According to r²SCAN+rVV10, monoclinic P21/c HfO<sub>2</sub> with 6.25% Y substitution on the cation sublattice and, on the O sublattice, 1.56% charge-compensating plus 3.12% uncompensated vacancies (stress-free, Hf<sub>30</sub>Y<sub>2</sub>O<sub>61</sub> SQS supercell, one configuration) has an Y effective coordination number of 6.3, an average bond length of Y of 2.239 angstrom, a Hf effective coordination number of 6.4, an average bond length of Hf of 2.121 angstrom, an O effective coordination number of 3.4 and an average bond length of O of 2.127 angstrom.
According to PBE0-D3(BJ), the gas-phase reaction SnMe3(OPh) → SnMe3 + OPh (remark: not checked against measurements) has a bond strength as the dissociation enthalpy at T = 298 K of 276.7 kJ mol⁻¹ and an entropy change of the reaction at 298 K and 1 bar of 167 J/(mol K).
According to RPBE//r²SCAN+rVV10, the etch step CF4(g) → CF3 (on 1 Ge) + F (on 1 Ge) (CF4 breaking its C-F bond) on clean Ge(100)-p(2×2) with buckled dimers (1.28 nm² supercell) (remark: not checked against measurements) has an E(TS) − E(adsorbed state) of 1.40 eV, an energy of the TS referenced to the separated reactants of 1.58 eV, an energy barrier for the back reaction of 2.46 eV and an overall barrier (largest rise from any state to a later one) of 1.58 eV.
According to r²SCAN+rVV10, the reaction Si-O + HF → Si-F + H-O of one molecule with one Si-O bond in amorphous SiOₓ with x = 1.5 (modelled as Si44O66) (at one 1.63 Å bond picked as typical, with the attacked Si bonded to 3 O and 1 Si, and the leaving O to 2 Si at an angle of 146° to the bond) (remark: the glass is a bond-switching model) has a ΔE<sub>ZPE</sub> (free gas + empty glass → pre-reactive complex) of 0.07 eV, a zero-point energy correction to the transition-state energy relative to the free gas and the empty glass of 0.04 eV and a change in zero-point energy on reaction (from the free molecule and the empty glass) of 0.10 eV.
At the transition-state theory on r²SCAN+rVV10 level, H2 adsorbed on a full inhibitor layer of methanethiol (bound by MeSH → CH3S* + ½ H2; 7.8 per nm²) on bare molybdenum(110) (surface cell area 1.54 nm²) (remark: this method missed its lab check on layers' densities and losses) shows a log10 of the pre-exponential factor for molecular desorption in s⁻¹ at 250 °C of 11.5, a common logarithm of k<sub>des</sub> in s⁻¹ for the molecularly adsorbed species leaving intact at 150 °C of 12.1, a common logarithm of k<sub>des</sub> in s⁻¹ for the molecularly adsorbed species leaving intact at 250 °C of 12.0, a common logarithm of k<sub>des</sub> in s⁻¹ for the molecularly adsorbed species leaving intact at 350 °C of 11.9 and a common logarithm of k<sub>des</sub> in s⁻¹ for the molecularly adsorbed species leaving intact at 450 °C of 11.8.
At the DFT (PBEsol) level, a single adatom of Cu on W(110) with one quarter of its top-layer sites taken by Si (remark: the same calculation in r2SCAN+rVV10 missed its lab check on metal adatoms; the added element's arrangement is assumed) shows an adatom adsorption energy, E<sub>ads</sub> = E(slab+atom) − E(slab) − E(atom) of -3.854 eV.
According to optB88-vdW//rev-vdW-DF2, the reaction MoO2(HCl)(NH2)Cl* → MoO2(NH2)Cl* + HCl* on Mo/N-terminated β-Mo2N(001) (remark: this method puts whole depositions too far uphill) has a ΔE of reaction with adsorbates at infinite separation of -0.13 eV.
According to LAK on r²SCAN geometries, an O atom (of a hydroxyl; neighbours Zn at 2.05 Å (which has 4 O), Zn at 2.09 Å (5 O), In at 2.28 Å (6 O); H at 0.971 Å; 0.97 Å from the defect) at interstitial H (charge +1; as a hydroxyl; nearest metals Zn at 2.3 Å, Zn at 2.3 Å, Zn at 2.5 Å, In at 2.6 Å and Ga at 2.9 Å) in amorphous InGaZnO4 (remark: such values missed their lab check; a learned potential made the glass) has a ¹⁷O C_Q of -6.13 MHz and an EFG asymmetry parameter η of 0.21.
At the one-shot HSE06 on r²SCAN+rVV10 orbitals and geometries level, a (110) slab in vacuum with 10 cation layers cleaved from bulk rock-salt MgO (space group Fm-3m) (2×2 lateral supercell (A = 50 Å²), top and bottom surfaces each carrying 1 H<sub>2</sub>O) (remark: this method missed its lab check; sensitive to the arrangement of H; the k-mesh can miss a band edge) shows an E<sub>vac</sub> − E<sub>VBM</sub>(bulk) averaged over both surfaces of 6.61 eV.
At the r²SCAN+rVV10 level, HCl adsorbate on a bare β-Si<sub>3</sub>N<sub>4</sub>(0001) slab (molecularly adsorbed at 0.67 per nm²) (remark: the surface is metastable, as it has a lower form; at best metastable, as a reacted form is lower in r2SCAN+rVV10) shows a shortest bond from adsorbate Cl to surface Si of 2.35 angstrom and a largest Cl-H bond length change, adsorbed minus free molecule of 0.019 angstrom.
According to transition-state theory on HSE06-D3(BJ)//r²SCAN+rVV10, HfCl4 adsorbed on a full inhibitor layer of iodoethane (bound by EtI → C2H5* + I*; 1.7 per nm²), less one molecule per cell, on amorphous HfO2 with 6.7 OH per nm² (1.19 nm² cell) (remark: not checked against measurements; one patch of a glass that a learned potential made; with estimated vibrations) has an activation energy for molecular desorption from the Arrhenius equation at 250 °C of 2.72 eV, a common logarithm of k<sub>des</sub> in s⁻¹ for the molecularly adsorbed species leaving intact at 150 °C of -14.3, a common logarithm of k<sub>des</sub> in s⁻¹ for the molecularly adsorbed species leaving intact at 250 °C of -8.0 and a common logarithm of k<sub>des</sub> in s⁻¹ for the molecularly adsorbed species leaving intact at 350 °C of -3.9.
According to r²SCAN+rVV10, PCl<sub>3</sub> on unpassivated, bare Cu(111) (molecularly adsorbed at 1.14 per nm²) (remark: this method missed its lab check; at best metastable, as a reacted form is lower in r2SCAN+rVV10) has an adsorption energy E<sub>ads</sub> (negative = exothermic) of -1.16 eV.
According to r²SCAN with HSE06 band edges, a La<sub>Y</sub> center in cubic yttrium oxide (at the 8a Wyckoff position with 6 O nearest neighbours, average distance 2.28 Å) (remark: less sure for a partly filled d or f shell; the carriers may be the host's own; a charge may not be stable; the host's gap may be too narrow) has a transition level ε(0/−) measured from the VBM of 5.29 eV and a transition level ε(0/−) measured down from the CBM of 0.36 eV.
According to HSE06 on r²SCAN+rVV10 geometries, an antipolar Pbca ZrO<sub>2</sub> (100) slab in vacuum (7 cation layers) (indexed with a = 10.1 Å, b = 5.3 Å, c = 5.1 Å, no adsorbates) (remark: not checked against measurements; the k-mesh can miss a band edge) has a depth of the bulk conduction band minimum below the higher of the two surface vacuum levels of 3.07 eV and an electron affinity (EA) based on the bulk conduction band edge, on the side where the vacuum level is lower of 2.97 eV.
According to B2GP-PLYP-D3(BJ)//ωB97X-D3(BJ), the gas-phase dissociative electron attachment e⁻ + TaCl4(OCH2CF3) → TaCl4 + OCH2CF3⁻ (remark: not checked against measurements) has a 0 K thermochemical limit for the reaction of 1.73 eV.
According to rev-vdW-DF2//r²SCAN+rVV10, iPrOH adsorbed on fluorinated β-Ga2O3(010), with 2.9 terminal F and 8.7 bridging F per nm² (molecularly adsorbed at 0.73 per nm²) (remark: not checked against measurements; the surface is metastable, as it has a lower form; a bond of the surface opens) has an adsorption energy E<sub>ads</sub> (negative = exothermic) of -1.78 eV.
At the ωB97M-V/C-PCM//B3LYP-D4 level, the reaction in which HO<sub>2</sub>⁻ in water oxidizes the silicon–silicon bond of the Si model cluster Si(OH)<sub>3</sub>-SiH<sub>3</sub> (no additional explicit water molecules, 1 M etchant, stepwise oxidation) (remark: this method missed its lab check; the change with temperature is unreliable; with so few waters the separated reactants lie too high, so the etchant seems too reactive) shows a decadic logarithm of the Eyring–Polanyi rate per bond in s⁻¹ at 80 °C with etchant at 1 mol dm⁻³ of 8.3.
According to PBE0-D3(BJ)/SMD//B3LYP-D4, the aqueous oxidation of the Si-Si bond of Si(BH3⁻)(SiH3)(OH)-SiH3 (a cluster model of silicon with boron) by HO2⁻ (reactants plus 3 explicit H2O, etchant conc. 1 M, multistep oxidative route) (remark: this method missed its lab check; continuum solvation is poor at so high a charge) has a G<sub>rel</sub> of the reactant complex (RC) at 25 °C, with the infinitely separated reactants set to zero of 12.7 kJ mol⁻¹, a ΔG‡(TS1) vs. separated reactants (Si–O formation, 25 °C) of 38.5 kJ mol⁻¹, a free energy ΔG<sub>int</sub> at 25 °C of the reaction intermediate prior to bond scission relative to the free reactants of 34.1 kJ mol⁻¹, a ΔG(TS2) vs. separated reactants (Si–O forming, Si–Si and O–O breaking, 25 °C) of 54.0 kJ mol⁻¹ and a ΔG of the product complex vs. separated reactants (25 °C) of -483.2 kJ mol⁻¹.
At the HISS level, a near-interface C dangling bond with three Si neighbours in SiO<sub>2</sub> on the polar 4H-SiC surfaces (0.8 Å into the 4H-SiC from interface 2, the C face, (000-1), of 4H-SiC against SiO2, total charge -1, reaction: C-H + H in a bond of the channel → bare C + H2) (remark: one path at one site in one model; the same calculation in HSE06 missed its lab check) shows a forward reaction barrier of 1.22 eV, a barrier height for the reverse reaction of 1.08 eV and an energy difference between final and initial states, E<sub>f</sub> − E<sub>i</sub> of 0.14 eV.
According to DFT-LDA, Pca2₁ ZrO<sub>2</sub>:N (3.12% anion-site substitution, 1.56% of O sites vacant for charge compensation) (monodomain (001) film under -2% biaxial epitaxial strain, Zr<sub>32</sub>O<sub>61</sub>N<sub>2</sub> cell, long axis along 1, polarization (relative to fluorite) along 3) (remark: not checked against measurements; functionals disagree widely) has a d<sub>33</sub>,eff of a clamped film along the film normal of -1.91 pm/V.
According to r²SCAN-D4//ωB97X-D3(BJ), gaseous Hthd (name: 2,2,6,6-tetramethyl-3,5-heptanedione (enol)) has an adiabatic ionization energy (AIE) of 8.15 eV.
At the vdW-DF2 level, O atom adsorbed on the clean Re(0001) surface (adsorbate surface density 0.95 × 10¹⁸ m⁻²) shows a shortest bond from adsorbate O to surface Re of 2.07 angstrom.
At the r²SCAN+rVV10 level, the polar Pca2₁ phase of ZrO<sub>2</sub> with 6.25 cat.% Ba and compensating vacancies on 3.12% of O sites (stress-free, one Zr<sub>30</sub>Ba<sub>2</sub>O<sub>62</sub> SQS, homogeneous ferroelectric reversal, oxygen shifting across the cation planes via the Pbcm phase) (remark: not checked against measurements) shows a transition-state energy for polarization switching, relative to the initial polar state of 112.9 meV per formula unit, an energy of the switched state referenced to the as-built state, dopants staying on the same sites of 0.1 meV per formula unit and a half of the polarisation reversal 2P_s along the c-axis of 59.8 μC/cm².
According to DFT (PBEsol), zinc at the coincidence-lattice interface of ruthenium (0001) with the titanium-terminated (111) face of TiN (1 solute per 1.01 nm², 16:13 surface unit cell match, twist angle 13.9°, TiN strain 0.3% and 0.3%) (remark: the same calculation in r2SCAN missed its lab check; an idealized interface, with no sites tried inside the TiN; the conductor would break within itself first) has a solute-induced change in the work of separation per solute atom in the Rice-Wang model, solute on the Ru side after fracture (negative = embrittling) of -0.70 eV.
At the r²SCAN+rVV10 level, the reaction Si-Si + HCl → Si-Cl + H-Si of one molecule with one Si-Si bond in a-SiC:H with 42 at.% H (modeled as Si<sub>40</sub>C<sub>44</sub>H<sub>60</sub>) (one 2.28 Å bond screened for low saddle-point energy, nearest neighbours 2 C plus 2 Si for the attacked Si and 3 C plus 1 Si for the leaving Si, whose remaining bonds lie 103°, 112° and 117° from this one) (remark: this method missed its lab check on reaction energies; the glass is a bond-switching model; other bonds change too) shows a reaction energy ΔE referenced to the isolated molecule and the bare glass, negative if favorable of 0.88 eV.
At the binary-encounter-Bethe (BEB) theory on Hartree-Fock orbitals with an ωB97M-V threshold level, gaseous Fe(CO)4(NCMe) (name: (acetonitrile)tetracarbonyliron) (remark: not checked against measurements; its ionization threshold is unsure; Hartree-Fock's electronic state may differ from DFT's) shows a total electron impact ionisation cross-section at 50 eV of 16.6 Å², a total electron impact ionisation cross-section at 70 eV of 18.8 Å², a total electron impact ionisation cross-section at 100 eV of 19.5 Å², a total electron impact ionisation cross-section at 200 eV of 17.0 Å², a total electron impact ionisation cross-section at 500 eV of 10.8 Å² and a total electron impact ionisation cross-section at 1000 eV of 6.81 Å².
According to rev-vdW-DF2, Al(CH<sub>3</sub>)<sub>3</sub>Cl adsorbed on the Ru (0001) facet (remark: a bond is so stretched that an adsorbate may be little more than its pieces; some starts fell apart, so it may be short-lived) has an Al–Cl bond length in the adsorbate of 2.30 angstrom.
At the rev-vdW-DF2 level, the reaction cyclo[C(CCH)CHCHCHCH]* → cyclo[C(CCH)CCHCHCH]* + H* on Al/Co-terminated CoAl(110) (remark: not checked against measurements) shows a ΔE of reaction with adsorbates at infinite separation of 0.04 eV.
At the r2SCAN meta-GGA level, nickel monosilicide (NiSi) [No. 62] (MnP prototype, b < a < c setting, pure shear stress on (010) along [100], other strains free to relax) shows an E<sub>strain</sub> at shear strain γ = 16.4% of 119.5 meV atom⁻¹, an E<sub>strain</sub> at shear strain γ = 17.5% of 132.3 meV atom⁻¹, an E<sub>strain</sub> at shear strain γ = 18.4% of 142.3 meV atom⁻¹, an E<sub>strain</sub> at shear strain γ = 19.2% of 143.9 meV atom⁻¹ and an E<sub>strain</sub> at shear strain γ = 21% of 146.8 meV atom⁻¹.
According to r²SCAN with a full core hole, an O atom (neighbours Zn at 1.98 Å (which has 4 O), Zn at 1.98 Å (4 O), Zn at 2.00 Å (4 O), In at 2.16 Å (6 O)) in amorphous oxide with a metal composition of In:Ga:Zn = 5:1:3 (defect-free, melt-quenched sample 1, broadened by 1 eV, energy scale aligned to the experimental peak of ZnO) (remark: such values missed their lab check; a learned potential made the glass) has an onset energy of the oxygen K-edge NEXAFS spectrum at the 0.25 Mb level of 531.89 eV, an O K-edge XAS centroid (528–548 eV) of 538.43 eV, an E<sub>peak</sub> (O K-edge XAS, peak 1 of 2) of 534.7 eV and an energy of the 2nd of 2 maxima in the oxygen K-edge X-ray absorption spectrum of 537.1 eV.
According to RPBE, Cl<sub>2</sub> on the bare NiAl(110) surface (coverage 1.08 per nm², reacted: split into 2 × Cl (on Al and Ni), 1 Cl-Cl bond opened) has a shortest bond from adsorbate Cl to surface Al of 2.39 angstrom.
According to r²SCAN+rVV10//rev-vdW-DF2, SiH3 adsorbed on Si-terminated C54-TiSi2(111) precovered with 4.4 CH3CH(CH3)O per nm² (1.36 nm² cell) (remark: the same calculation in rev-vdW-DF2 missed its lab check on clean surfaces; the surface itself rearranges; an adsorbed state may be short-lived; the layer has a lower arrangement that the search missed; the search may have missed a lower arrangement of the layer) has an E<sub>form</sub> using SiH<sub>4</sub> gas and H<sub>2</sub> gas as references of 0.30 eV and a change in adsorption energy relative to the clean surface (positive = weaker binding) of 0.72 eV.